DFT results

optB86b-vdW predicts that the (010) surface of Mg2SnS3 in Immm (5.5 Å film) has a valence band maximum below the vacuum level of 4.99 eV.
GGA-PBEsol predicts that a (110) slab of C in Fd3̄m, #227 (11.4 Å film, hydrogen-capped) has a valence band maximum below the vacuum level of 3.06 eV.